Computed values

Q: What does rVV10 give for orthorhombic carbon dioxide in #64?
A: The enthalpy of formation is -1.44 eV/atom.

Task: estimate the SevenNet-0 (machine-learned potential) result for WMo2VSe8 in P3m1 (remark: doubtful: it includes the strain energy of another functional's geometry).
Answer: enthalpy of formation -0.68 eV/atom

Q: What does HSE give for orthorhombic InB3PBi3 in #25 (remark: doubtful: it includes the strain energy of another functional's geometry)?
A: The enthalpy of formation is 0.56 eV/atom.

Q: What does SevenNet-0 (machine-learned potential) give for tetragonal Hf4NiSb in #124?
A: The enthalpy of formation is -0.40 eV/atom.

Q: What does MACE-MPA-0 (machine-learned potential) give for rhombohedral ZrW3CrN5 in #160?
A: The enthalpy of formation is -0.41 eV/atom.

Task: estimate the HSE result for orthorhombic Au4In in #74 (remark: doubtful: it includes the strain energy of another functional's geometry).
Answer: enthalpy of formation -0.09 eV/atom

Task: estimate the TM result for ScZrFeGe2 in C2/m (remark: doubtful: it includes the strain energy of another functional's geometry).
Answer: enthalpy of formation -0.77 eV/atom

Q: What does MACE-MPA-0 (machine-learned potential) give for orthorhombic Sc2SnSb in #63?
A: The enthalpy of formation is -0.77 eV/atom.